Calculated properties

Formula & Case & Method & Remark & Result \\
\hline
OH-terminated amorphous Al$_{2}$O$_{3}$ (7.2 OH nm⁻²) & O atom (bonded to H and C, and to Al of the surface) of intact adsorbed tBuOH, coverage 0.90 per nm² & PBEsol ΔSCF on r²SCAN+rVV10 geometries & not checked against measurements; one small patch, and a learned potential made the glass; the surface is metastable, as it has a lower form & core-level O 1s binding-energy shift (relative to O bonded to H and C in gaseous tBuOH) 0.90 eV \\
clean (100)-oriented MgO surface & O atom (bonded to H and C) of intact adsorbed acetic acid, coverage 0.71 per nm² & r²SCAN ΔSCF on r²SCAN+rVV10 geometries & not checked against measurements; at best metastable, as a reacted form is lower; less sure, as electrons probably drifted into a level that the hole pulls down & change in oxygen 1s binding energy from that of oxygen bonded to hydrogen and carbon in AcOH vapor -0.14 eV; final-state (screening) part of the O 1s shift (relative to O bonded to H and C in gaseous AcOH) -1.08 eV \\
amorphous HfO2 between TiN(001) electrodes & O atom (bonded to 3 Hf at 2.06 to 2.07 Å; 4.1 Å into the amorphous HfO2 from the electrode's outer plane) in a stack & r²SCAN ΔSCF & atoms' shifts narrowly missed their lab check; one small model of the interface; the stack has a lower, rebuilt form; the shift's zero is unsure by a few tenths of an eV & O 1s binding energy shift relative to the average in amorphous HfO$_{2}$ at 3 to 5.5 Å from the metal -0.07 eV \\
(0001) face of ruthenium with 25% of its hcp hollows filled by oxygen in a 2×2 superstructure & O atom (bonded to H and C, and to Ru of the surface; donating an H bond to O) of intact adsorbed MeOH, coverage 0.99 per nm² & PBEsol ΔSCF on r²SCAN+rVV10 geometries & not checked against measurements & core-level O 1s binding-energy shift (relative to O bonded to H and C in gaseous MeOH, after adding the adsorbate-free surface's work function) -0.65 eV \\